First-principles data

Task: estimate the PW6B95-D3(BJ)//ωB97X-D3(BJ) (ωB97X-V for some structures) result for the gas-phase oxidative addition Ru(PhEt) + CH3OH → RuH(CH3O)(PhEt) (PhEt: ethylbenzene) (remark: the same calculation in ωB97M-V missed its lab check on activation energies).
Answer: activation enthalpy ΔH‡ at 298 K for the singlet pathway from isolated reactants -5.4 kJ/mol

Task: estimate the rev-vdW-DF2//PBE0-D3(BJ) result for the gas-phase reaction NbF5 → NbF4 + F (remark: not checked against measurements).
Answer: reaction enthalpy at 298 K 561.7 kJ/mol

Task: estimate the r²SCAN+rVV10 with PBEsol's Born charges and ε∞ result for rocksalt MgO (epitaxial (001) film at +1% misfit strain, I4/mmm symmetry, a_pc ≤ b_pc, single-domain state at 0 K, strain held fixed) (remark: not checked against measurements; r2SCAN+rVV10 misses the rise in permittivity seen in real (Be,Mg)O films).
Answer: directionally averaged static relative permittivity ε_r 9.93, static ε_r perpendicular to the film surface 8.68, ε_a(0) 10.5, static dielectric tensor component ε_bb 10.5 and static dielectric constant along c 8.68

Q: What does DFT-PBEsol give for Mg/Ti co-substituted Al0.67Sc0.33N in the layered hexagonal phase, kept flat, with cation-site fractions of 2.08% and 2.08%, respectively (fully relaxed, single Al30Sc16TiMgN48 SQS) (remark: not checked against measurements)?
A: The cell parameter a is 3.443 Å and the c-axis lattice parameter is 4.273 Å.

Q: What does r²SCAN-D4//ωB97X-D3(BJ) give for the gas-phase reaction Ru(C2H5)Cp(CO)2 + SiF(OSiH3)3 → RuCpF(CO)2 + Si(OSiH3)3(CH2CH3) (second reactant: a molecular model of a fluoride; surface modeled: silica) (remark: not checked against measurements)?
A: The enthalpy of reaction at 298 K is 135.5 kJ/mol.

Q: What does r²SCAN+rVV10 give for the reaction InCl3(g) → InCl2* + Cl* (dissociative adsorption) at two bonded surface atoms (bare Si and bare Si) on hydrogen-passivated silicon (110) surface outside the reaction site (1.25 nm² supercell) (remark: this method missed its lab check on barriers; no saddle was found)?
A: The forward barrier from the beginning of the reaction path is 0.00 eV.

Task: estimate the ωB97M-V//ωB97X-D3(BJ) result for the complex of Ga(SiH3)F2 with SiH3F resulting from gas-phase silyl group transfer between GaF3 and Si2H6 (spin singlet) (remark: not checked against measurements).
Answer: H_rel (298 K, separated reactants as zero) -145.0 kJ/mol

Q: What does ωB97X-D3(BJ) give for the gas-phase oxidative addition Mo(CH2CHCH2)Cp(CO) + SiH2Cl2 → Mo(CH2CHCH2)(SiH2Cl)CpCl(CO)?
A: The entropy of reaction at 298 K and 1 bar is -194.1 J/(mol K) and the zero-point energy correction to the reaction enthalpy is 10.7 kJ/mol.

Task: estimate the DFT-r2SCAN result for N solute at the 52.2° asymmetric Σ75 (3 -4 0)/(2 -11 10) boundary in NiAl (CsCl structure) (lowest arrangement found, 3.25 solute atoms per nm²) (remark: not checked against measurements; may depend on the cell's size).
Answer: average segregation energy per impurity atom with respect to its preferred site in bulk NiAl (negative = favourable) -1.88 eV

Q: What does DFT-PBEsol give for Bi-substituted m-phase Hf0.5Zr0.5O2 (P21/c) with a Bi cation fraction of 12.5% and a compensating O-vacancy fraction of 3.12% (fully relaxed, single Hf14Zr14Bi4O62 SQS) (remark: not checked against measurements)?
A: The total energy relative to the ferroelectric orthorhombic phase (Pca21) is -22.9 meV per formula unit.

Task: estimate the DFT-r2SCAN result for an O atom (bonded to 4 In at 2.17 to 2.27 Å) in amorphous form of In2O3 (non-defective cell, melt-quench realization 1) (remark: such values missed their lab check; a learned potential made the glass).
Answer: ¹⁷O C_Q 3.98 MHz and asymmetry parameter η of the electric field gradient tensor 0.18

Q: What does B3LYP-D4/C-PCM with no outer waters give for aqueous C10H12N2O8⁴⁻ (singlet; ligand, in any protonation state: ethylenediaminetetraacetate)?
A: The highest normal-mode frequency (harmonic) is 3096 1/cm.

Task: estimate the BEEF-vdW on rev-vdW-DF2 geometries result for an ordered monolayer of the phosphonic acid C6H7O3P (R-PO(OH)2 → RPO3* + H2, R = phenyl) on adsorbate-free TiN(100) (molecules packed at 4.48 per nm², 2 to a cell) (remark: not checked against measurements).
Answer: grafting energy per molecule from the vapour onto the ungrafted surface (favourable when negative) -2.52 eV and work function of the bare surface 3.14 eV

Task: estimate the r²SCAN+rVV10 result for a free-standing (011) slab of polar orthorhombic (Pca21) ZrO2 with 8 cation layers (polar direction c, strained -1.5% along both in-plane directions, no surface passivation, sides designated by the polarization of the bulk-truncated slab) (remark: not checked against measurements; the film left that phase as it relaxed, and what it became depends on the search).
Answer: avg. O bond length (O CN = 3, negative polar face) 2.14 Å and mean QTAIM charge of O coordinated by 3 cations at the negative-polarization surface -1.32 e

Q: What does B2GP-PLYP-D3(BJ)//ωB97X-D3(BJ) give for gaseous Cu(acac)(CNMe) (name: (acetylacetonato)(methyl isocyanide)copper) (remark: not checked against measurements; the ion is at best metastable; a dipole-bound anion wouldn't show in this basis)?
A: The adiabatic electron affinity (EA_a) is -0.16 eV.

Q: What does transition-state theory on optB88-vdW//r²SCAN+rVV10 (no better than guessing on published processes) give for the initial uptake of RuO4 after the inhibitor iodoethane (100 Pa; a full layer wherever it stays) on bare Ru(0001) against SiOCH (modelled by methylated amorphous SiO2 with 2.8 Si-CH3 and 1.4 OH per nm²) (at 10 Pa precursor) (remark: r2SCAN+rVV10 missed its lab check on sticking probabilities; first steps on ideal surfaces, not a film's selectivity; one patch of a glass that a learned potential made; the slab may have a lower form; this approach missed its lab check on selectivity; uptake on Ru(0001) may be too high; uptake on SiOCH may be too low)?
A: The log10[uptake rate on Ru(0001) / uptake rate on SiOCH] at 150 °C is 12.0, the log10[uptake rate on Ru(0001) / uptake rate on SiOCH] at 250 °C is 10.5 and the log10[uptake rate on Ru(0001) / uptake rate on SiOCH] at 350 °C is 9.5.

Q: What does ωB97M-V//ωB97X-D3(BJ) give for the gas-phase dissociation Zn(nPr)⁺ → Zn⁺ + nPr (remark: not checked against measurements)?
A: The dissociation energy D_0 is 3.04 eV.

Task: estimate the ωB97M-V//ωB97X-D3(BJ) result for gaseous Sn(allyl)2 (name: bis(allyl)tin).
Answer: proportion of Sn 5p character in the extra electron's orbital at the rearranged anion geometry 94 % and r_rms of the excess-electron orbital (rearranged anion) 2.2 Å

Q: What does r²SCAN+rVV10 give for polar orthorhombic (Pca21) Hf0.5Zr0.5O2 with Ce on 6.25% of the cation sites ((001) film at 0% biaxial strain, one quasi-random Hf15Zr15Ce2O64 cell) (remark: not checked against measurements)?
A: The cell parameter a is 5.270 Å, the b lattice parameter is 5.067 Å and the c-axis lattice parameter is 5.092 Å.

Task: estimate the PBE0-D3(BJ) on r²SCAN+rVV10 geometries result for one CH4 molecule in a-SiCN:H with 39 at.% H (modeled as Si36N22C28H54) (guest in the most stable position of one cell, its centre 2.81 Å from the nearest atom of the empty glass, nearest guest–host pair H–H at 2.33 Å) (remark: not checked against measurements; the glass is a bond-switching model).
Answer: dissolution energy (referenced to the free gas, negative if favorable) -0.34 eV

Task: estimate the r²SCAN+rVV10 result for a cluster of 6 Ag atoms on a WSe2 monolayer (minimum-energy surface-parallel geometry) (remark: the flat form isn't level).
Answer: minimum intra-cluster Ag-Ag bond length 2.66 Å, d_min(Se_surf) 2.71 Å, overall charge state of the cluster from Bader charge analysis 0.17 e, net Hirshfeld spin moment of the cluster 0.0 Bohr magnetons and adhesion energy of the cluster to the support, without cluster relaxation energy (positive = attractive) 1.98 eV

Q: What does rev-vdW-DF2 give for AlCl3 adsorbed on bare tetragonal W2N(001), of the β-Mo2N type (coverage 0.68 per nm², intact) (remark: the same calculation in r2SCAN+rVV10 missed its lab check; the surface is metastable, as it has a lower form; at best metastable, as a reacted form is lower in r2SCAN+rVV10)?
A: The ΔE_ads relative to ½ Al2Cl6(g) is -2.76 eV.

Task: estimate the r²SCAN with spin–orbit coupling + Boltzmann transport with a constant mean free path result for LuAuSi (P-6m2) (r²SCAN geometry) (remark: the same calculation in r2SCAN missed its lab check; the mean Hall coefficient's sign depends on the scattering that is assumed).
Answer: 295 K ordinary Hall coeff. (low field, B along a, − for electrons, + for holes) -27.9 ×10⁻¹⁰ m³/C, low-field ordinary Hall coeff. (295 K, B ∥ c, n-type negative) 19.1 ×10⁻¹⁰ m³/C and orientation-averaged normal Hall coefficient at 295 K (low field, negative for n-type conduction) -12.2 ×10⁻¹⁰ m³/C

Task: estimate the optB88-vdW//rev-vdW-DF2 result for CH2N/Rh(111) (remark: the same calculation in rev-vdW-DF2 missed its lab check).
Answer: formation energy (gas-phase references: CH4, NH3, H2) 1.02 eV

Q: What does transition-state theory on rev-vdW-DF2//r²SCAN+rVV10 give for the reaction Ru(tmm)(CO)3 → C7H5O3Ru* + H* (by C-H scission; Ru(tmm)(CO)3 = tricarbonyl(trimethylenemethane)ruthenium) at a full inhibitor layer of hexanethiol (bound by HexSH → C6H13S* + ½ H2; 5.7 per nm²), less one molecule per cell, on clean (0001) facet of Ru (surface cell area 1.57 nm², p = 10 Pa) (remark: not checked against measurements; with estimated vibrations)?
A: The log k (base 10, k in s⁻¹) for the surface reaction from the adsorbed state at 250 °C is -1.1.

Q: What does RPBE//rev-vdW-DF2 give for H loss from CH2OH* to give HCHO* and H* on Si-terminated C49-TiSi2(021) (a axis shortest, b axis longest)?
A: The activation barrier relative to the adsorbed reactant is 0.77 eV.

Q: What does LAK + a wind-force scattering model give for the jump of one host Si atom into a neighboring Si vacancy in PtSi (Pnma) (hop length 2.86 Å, hop vector (-0.36, -0.5, -0.17) in units of the lattice vectors a, b, c) (remark: the same calculation in r2SCAN missed its lab check; the crystal distorts easily, so it may depend on the cell; its sign is often wrong in transition metals)?
A: The electron-wind coefficient K = Z*_wind ρ for current along the jump (negative for a push along the electron flow) is -84 μΩ-cm.

Q: What does scalar-relativistic CCSD(T) give for a free pair of neutral technetium and rhodium atoms (pair energy minus the sum of the isolated-atom energies, lowest state found) (remark: not checked against measurements)?
A: The interaction energy at a separation of 0.45 Å is 3811.9 eV, the interaction energy at a separation of 0.5 Å is 2784.5 eV, the interaction energy at a separation of 0.6 Å is 1587.7 eV, the interaction energy at a separation of 0.7 Å is 933.8 eV, the interaction energy at a separation of 0.8 Å is 540.6 eV and the interaction energy at a separation of 0.9 Å is 314.7 eV.

Task: estimate the LAK on r²SCAN geometries result for an O atom (bonded to 3 In and 1 Zn; 3.42 Å from the defect) at interstitial H (charge -1; as a hydroxyl; nearest metals Zn at 2.4 Å, Zn at 2.4 Å, In at 2.7 Å, In at 2.7 Å and Ga at 2.7 Å) in amorphous In-Ga-Zn-O (In:Ga:Zn = 5:1:3) (remark: such values missed their lab check; a learned potential made the glass; it may ionize in a larger cell; metals trap two of the electrons, and in HSE06 such forms are almost never as stable as charge +1; the sign means little, as η is near 1).
Answer: ¹⁷O C_Q -1.69 MHz

Q: What does HSE06 + one-dimensional multiphonon theory give for Ir substituting for Al in α-Al2O3 (R-3c) (M_tot = 2 μ_B at q = +2, M_tot = 1 μ_B at q = +1) (remark: from an extrapolated curve; such values missed their lab check badly, and real capture can be far faster)?
A: The direct multiphonon hole capture cross-section at 300 K, charge state +1 is 2.7e-19 cm², the direct multiphonon hole capture cross-section at 150 K, charge state +1 is 3.7e-20 cm², the direct multiphonon hole capture cross-section at 450 K, charge state +1 is 6.4e-19 cm², the nonradiative hole capture coefficient at 300 K, direct multiphonon emission, for a centre initially in charge state +1 is 2.1e-12 cm³/s and the activation energy of the hole capture cross section near 300 K for charge state +1 is 0.06 eV.

Task: estimate the LAK + Boltzmann transport with a constant mean free path result for V2B3 (Cmcm) (r²SCAN meta-GGA geometry, axes labelled b, a, c from longest to shortest) (remark: not checked against measurements).
Answer: three-axis-averaged transverse orbital Δρ/ρ(0) at Bℓ = 100 T nm (ℓ the mean free path) 2.0 %, three-axis-averaged transverse orbital Δρ/ρ(0) at Bℓ = 1000 T nm (ℓ the mean free path) 46 %, orbital Δρ/ρ (B ∥ I, three-axis average, Bℓ = 100 T nm) 1.2 % and orbital Δρ/ρ (B ∥ I, three-axis average, Bℓ = 1000 T nm) 19 %

Task: estimate the ωB97M-V//ωB97X-D3(BJ) result for neutral loss of CO on electron ionization of gaseous MoBr2(CO)4 (products: MoBr2(CO)3⁺ + CO + 2 e⁻) (remark: not checked against measurements).
Answer: thermodynamic energy threshold E_thr at 0 K 9.18 eV